First-principles data

When monoclinic C10H12N2 in No. 14 is calculated with evGW@r2SCAN, the calculated min. direct gap is 7.065 eV. We ran PET-OMat-S (machine-learned potential) on hexagonal Zr6CrSb2 in No. 189 and found that its arithmetic mean of the Voigt and Reuss shear moduli is 46.27 GPa, its Young's modulus (Voigt–Reuss–Hill average) is 120.7 GPa, its second-order elastic constant C11 is 160.3 GPa, its second-order elastic constant C12 is 85.04 GPa, its second-order elastic constant C13 is 73.76 GPa and its second-order elastic constant C33 is 141.4 GPa. We ran DFT (LDA) on orthorhombic Cs4Li2PBi in No. 38 (remark: doubtful) and found that its harmonic mean of the directional hole effective masses is 1.122 m0. When Y2NiPdAs2 in Pmc21 (-0.8% uniaxial strain along [010]) is calculated with DFT-HSE06, the calculated band gap is 0.00 eV.